- Cr(BF4)Cl (C2/m): r²SCAN+U+rVV10 shifted to the HSE06 gap n(0) 1.50, high-frequency dielectric constant 2.26, refractive index at 589 nm 1.52, static electronic birefringence 0.086, birefringence at 589 nm 0.093, Abbe value 61
- La2CrSbO7 (Imma): r²SCAN+U shifted to the HSE06 gap n(0) 2.02, high-frequency dielectric constant 4.08, refractive index at 589 nm 2.06, static electronic birefringence 0.038, birefringence at 589 nm 0.044, Abbe value 36
- La6Ge3Se14 (P3): r²SCAN+rVV10 shifted to the HSE06 gap n(0) 2.87, high-frequency dielectric constant 8.22, refractive index at 589 nm 3.20, static electronic birefringence 0.001, birefringence at 589 nm 0.059, absorption threshold for vertical transitions at α = 1 μm⁻¹ 1.91 eV
- ZnSnP2O7 (P-1): r²SCAN shifted to the HSE06 gap n(0) 1.84, high-frequency dielectric constant 3.39, refractive index at 589 nm 1.88, static electronic birefringence 0.079, birefringence at 589 nm 0.109, Abbe value 28
- C20H22B2N2O14 (P-1): r²SCAN+rVV10 shifted to the HSE06 gap n(0) 1.76, high-frequency dielectric constant 3.08, refractive index at 589 nm 1.80, static electronic birefringence 0.386, birefringence at 589 nm 0.428, Abbe value 22
- SrSiO3 (P212121): r²SCAN shifted to the HSE06 gap n(0) 1.64, high-frequency dielectric constant 2.69, refractive index at 589 nm 1.65, static electronic birefringence 0.014, birefringence at 589 nm 0.014, Abbe value 68 [experiment: SrSiO3 (monoclinic): refractive index 1.637 (at 589 nm, larger of two listed indices)]
- bismuth chloride (BiCl3) (Pnma): r²SCAN+rVV10 shifted to the HSE06 gap n(0) 2.19, high-frequency dielectric constant 4.81, refractive index at 589 nm 2.28, static electronic birefringence 0.073, birefringence at 589 nm 0.087, Abbe value 18
- Ba2CdIrO6 (Fm-3m): r²SCAN shifted to the HSE06 gap n(0) 2.38, high-frequency dielectric constant 5.67, refractive index at 589 nm 2.72, absorption threshold for vertical transitions at α = 1 μm⁻¹ 2.31 eV, calculated blueshift of the absorption onset from the bandgap 0.27 eV, absorption threshold for vertical transitions at α = 10 μm⁻¹ 2.47 eV